With AMSET without the carriers' screening of phonons (r2SCAN's bands fitted to HSE06's, with spin-orbit coupling), we obtain for LiLuSn (F-43m) (temperature: 300, bands: hse06, carriers: holes, doping: 19) a polar optical phonon (POP) fraction of intrinsic hole scattering at room temperature of 59 %, a 1/τ_POP (holes, pure crystal, 300 K) of 65.5 per ps and a p-type Seebeck coefficient S (10¹⁹ cm⁻³, 300 K, AMSET) of 555 uV/K. With AMSET (r2SCAN's bands fitted to HSE06's, with spin-orbit coupling), we obtain for InGa12AlN14 (Pmc21, no. 26) a polar optical phonon (POP) fraction of intrinsic hole scattering at room temperature of 72 %, a best-to-worst-axis S²σ ratio at room temperature from AMSET, at the hole concentration that maximises the best-axis S²σ of 4.5, an AMSET best-axis power factor S²σ at optimal hole doping at room temperature of 15.9 μW/(cm K²), a σ (p = 10¹⁹ cm⁻³, 300 K, AMSET) of 41 S/cm and a μ_p from AMSET at room temperature and 10¹⁹ holes/cm³ of 26 cm2/V·s.